Simulation summary

RPBE//rev-vdW-DF2 predicts that Ru(cyclo[CCHCHCHCHCH])(chd) adsorbed on Ru(0001) precovered with 2.5 CN per nm² (1.59 nm² cell, chd: 1,3-cyclohexadiene) (remark: the same calculation in rev-vdW-DF2 missed its lab check on clean surfaces) has a formation energy referenced to solid Ru and gas-phase CH4 and H2 of 13.93 eV and a ΔE_ads relative to the clean surface (positive = weaker adsorption) of -0.33 eV. r2SCAN+rVV10//rev-vdW-DF2 gives CCC on Mo(111) (remark: the same calculation in rev-vdW-DF2 missed its lab check; some starts fell apart, so it may be short-lived) an energy of formation from CH4(g) and H2(g) of 4.14 eV. DD-PBE0 gives interstitial F in amorphous InGaZnO4 of low density (5.24 g/cm³) (at a site where it rests at charge -1 as a fluoride ion, with F bonded to Zn at 2.04 Å, In at 2.20 Å, Fermi level at the conduction band minimum, against ½F2) (remark: a learned potential made the glass; not checked against measurements; one site in one model) a formation energy of the defect in the -1 charge state of -3.76 eV. rev-vdW-DF2 predicts that Ir(CH2CHCCH2)Cp adsorbed on Ir(111) (remark: this method missed its lab check) has a formation energy referenced to solid Ir and gas-phase CH4 and H2 of 7.70 eV. r2SCAN+rVV10//rev-vdW-DF2 predicts that CH3C(C)CH3 on Rh(111) (remark: the same calculation in rev-vdW-DF2 missed its lab check; the slab's lower magnetic state isn't used) has an energy of formation from CH4(g) and H2(g) of 2.59 eV.